[HSE06] SnZn₂AuSr (I4mm), (100) facet, 8.9-Å-thick slab (remark: doubtful): work function = 3.23 eV
[PBEsol] OsLaGe₃ (I4mm), (100) facet, 17.7-Å-thick slab: work function = 4.20 eV
[r2SCAN] BaSr8Ca4 (I4/m), (100) surface, 14.8 Å film: work function = 2.59 eV
[PBEsol] Bi₄Ti (C2/c), (001) facet, 9.0-Å-thick slab: work function = 4.17 eV
[r2SCAN] TaHfC₂ (P4/nmm), (100) facet, 9.6-Å-thick slab: work function = 3.64 eV
[TASK] Al₄Mn (I4/m), (110) facet, 4.4-Å-thick slab (remark: doubtful): work function = 4.04 eV
[HSE06] PdSe₂, film with its surfaces parallel to the (112̄0) planes, approx. thickness 8 Å, Mo instead of the outermost Pd: work function = 5.36 eV
[TASK] Fe2Co2Al (R-3m), (0001) surface, 8.3 Å film: work function = 3.64 eV
[HSE06] Hf2Nb3C2N3 (C2/m), (100) surface, 18.4 Å film: work function = 4.66 eV
[HISS] AgScY₂ (P4/mmm), (110) facet, 9.9-Å-thick slab: work function = 2.86 eV
[rMS-RPBEl] Pd₂BaGe (R3̄m), (112̄0) facet, 8.7-Å-thick slab: work function = 3.00 eV
[r2SCAN] Ta5Nb4Pt, (110) film, about 9 Å thick ({110} on the underlying cubic axes): work function = 4.67 eV